When Ni on Al's site in MgAl2O4 spinel (Fd-3m) is calculated with DD-RSH-CAM (remark: this method missed its lab check on levels), the emission width at 300 K (electron capture at charge 0) is 0.79 eV.

We ran r2SCAN+rVV10 on a 3-atom Mg cluster on clean TiSi₂(001) in the C54 structure (lowest flat-lying form) (remark: the thin slab distorts; the surface is metastable, as it has a lower form) and found that its shortest Mg-Mg distance within the cluster is 2.85 Å, its shortest distance to a surface Si atom is 2.56 Å, its net Hirshfeld spin moment on the cluster is 0.0 μB and its adhesion energy against the free cluster frozen in this shape (positive if bound) is 4.48 eV.

We ran r2SCAN ΔSCF on r2SCAN+rVV10 geometries on a Mo atom (in ClMoO2; bonded to 2 O and Cl, and to Ni of the surface) of reacted MoO2Cl2 (split into ClMoO2 (on Ni) and Cl (on Ni)) on clean Ni(111) surface (coverage 1.20 per nm²) (remark: its lab check passed, but had no case like this; its calibration, in a metal, may not carry over; other products may be lower; less sure for a transition metal in a compound) and found that its core-level Mo 3d5/2 binding energy (from the Fermi level, calibrated to one measured line) is 229.42 eV.

We ran HSE06 on K on Mo's site in 2H-MoSe2 (P63/mmc) (remark: not converged with the cell's size; a less sure level; a charge may not be stable) and found that its transition level above valence band (+1/0) is 0.05 eV and its transition level below conduction band (+1/0) is 1.37 eV.

We ran rev-vdW-DF2 on the reaction (CH3)2NNH2* → CH3N(CH2)NH2* + H* on Rh(111) precovered with 1.3 hfac per nm² (1.57 nm² cell, hfac: hexafluoroacetylacetonate) and found that its C-H distance in the transition state (breaking bond) is 1.42 Å, its magnitude of the transition state's imaginary frequency (rigid slab) is 830 cm-1, its net Bader charge on the adsorbate in the transition state is 0.34 e and its zero-point correction to the forward barrier is -0.15 eV.

When Si-O bond breaking by H2O in the water-solvated Si(OH)₂F-OSiH₃ cluster model of SiO₂ (1 further explicit water, in pure water, associative path) is calculated with ωB97M-V/SMD//B3LYP-D4 (remark: this method missed its lab check; a structure keeps a stray imaginary mode), the Gibbs energy of the second intermediate relative to the separated reactants (adduct, 25 °C) is 52.7 kJ/mol.

When a free-standing (100) slab, 0.9 nm thick, of HfN (hafnium nitride) (Fm-3m) (4 atomic layers, 300 K, current along [001]) is calculated with RPBE on rescaled r2SCAN geometries (remark: not checked against measurements), the ballistic conductance per width is 11.5 G₀/nm, the ballistic conductance per cross-sectional area is 0.981 ×10¹⁵ S/m², the ratio to the bulk's ballistic conductance per area is 0.942 and the ratio to the bulk's conductivity (at the same constant relaxation time) is 0.740.

When the gas-phase protolysis RuCl4 + (CH3)2NNH2 → Ru(CH3N(CH3)NH)Cl3 + HCl is calculated with transition-state theory with Eckart tunneling on CCSD(T)//ωB97X-D3(BJ) (remark: the same calculation in ωB97M-V missed its lab check on rates; in ωB97M-V at 300 °C it's limited by collisions, so only an upper bound; a ground state's spin is unsure; overstated, as the saddle lies below the reactants; its basis overbinds saddles with such heavy atoms, so the barrier is probably too low), the log10 of the rate constant in cm³ molecule⁻¹ s⁻¹ (100 °C, high-pressure limit) is -9.5, the log10 of the rate constant in cm³ molecule⁻¹ s⁻¹ (200 °C, high-pressure limit) is -9.4, the log10 of the rate constant in cm³ molecule⁻¹ s⁻¹ (300 °C, high-pressure limit) is -9.4 and the log10 of the rate constant in cm³ molecule⁻¹ s⁻¹ (400 °C, high-pressure limit) is -9.5.

We ran HSE06-D3(BJ)//r2SCAN+rVV10 on the etch step (*Ge)2GeBr2 + HF(g) → (*Ge)GeBr2F + *GeH (HF breaking the Ge-Ge back bond; once the site has reacted with 1 Br2) on mono-Br-terminated Ge(111), one Br per top-layer Ge (1.25 nm² cell) (remark: r2SCAN+rVV10 missed its lab check on barriers; a barrierless path may exist; a higher saddle may lie on the way; an adsorbed atom starts beneath the surface; includes the strain of a crowded layer; its electronic state is in doubt; other bonds change too; the path was followed in a higher electronic state; the saddle covers only a later part of the step) and found that its transition-state energy (relative to the separated reactants) is -0.38 eV.

When the recoil ejection of H from the surface of dimerized Si(100) (2×1) precovered with one H per dimer atom and loaded with an additional 5.1 HCl per nm² (kick along the outward normal to the H atom, which has 1 H-Si bond to the surface and lies 1.55 Å below the highest atom, 1.18 nm² cell at 0 K, one trajectory after a recoil of 4.123 eV) is calculated with r2SCAN molecular dynamics, the kinetic energy of the H along the normal (at 1.98 fs) is 3.35 eV, the kinetic energy of the H along the normal (at 4.31 fs) is 1.93 eV, the kinetic energy of the H along the normal (at 7.44 fs) is 0.79 eV, the kinetic energy of the H along the normal (at 12.57 fs) is 0.25 eV, the kinetic energy of the H along the normal (at 25.32 fs) is 0.02 eV and the kinetic energy of the H along the normal (at 62.42 fs) is 0.01 eV.

We ran r2SCAN+rVV10//rev-vdW-DF2 on the surface reaction HCOOH* → HCOO* + H* on the (111) face of iridium at an initial methylcyclopentadienyl (MeCp) coverage of 1.9 nm⁻² (1.61 nm² cell) (remark: not checked against measurements) and found that its reaction energy (each species adsorbed separately) is -0.81 eV.

We ran PBEsol at r2SCAN's lattice on substitutional Al on the Mg site next to substitutional B on the Mg site in MgO (magnesium oxide) (charge +1, Cs symmetry) and found that its mean distance from B to 3 O neighbours (for the defect's B) is 1.527 Å and its mean distance from Al to 4 O neighbours (for the defect's Al) is 1.948 Å.

We ran HSE06 on r2SCAN geometries on an O atom (bonded to 4 In at 2.12 to 2.39 Å) in amorphous In-Ga mixed oxide with a molar In-to-Ga ratio of 3:1 (defect-free, quenched sample 5) (remark: such values missed their lab check; a learned potential made the glass) and found that its quadrupole coupling C_Q of ¹⁷O is 1.27 MHz.

We ran PBEsol at r2SCAN's lattice on substitutional C on the O site next to substitutional Sr on the Hf site in ferroelectric orthorhombic HfO₂ (charge +1, at a 3-fold site of O, C1 symmetry, local vibrational mode: the 2nd highest of 2, an asymmetric O-C-O stretch) (remark: its lab check passed, but had no case like this) and found that its harmonic wavenumber is 984 cm-1.

When Zn on Sn's site next to interstitial H in rutile SnO2 (P42/mnm) (charge 0, spin 1/2, about C1 symmetry, nucleus: Sn with 6 O at 2.01 to 2.07 Å, 4.72 Å from the atom with the most spin) is calculated with PBEsol on HSE06 geometries, the net spin on the atom (in its Voronoi cell) is -0.001 electrons.

When W on C's site in Si2CN4 (Aea2) is calculated with HSE06 (remark: spin-orbit coupling matters here, and is left out; less sure for a partly filled d or f shell; the host's gap may be too narrow), the transition level above valence band (+2/+1) is 1.86 eV, the transition level below conduction band (+2/+1) is 3.92 eV, the transition level above valence band (+1/0) is 2.43 eV, the transition level below conduction band (+1/0) is 3.35 eV, the transition level above valence band (0/-1) is 2.94 eV and the transition level below conduction band (0/-1) is 2.84 eV.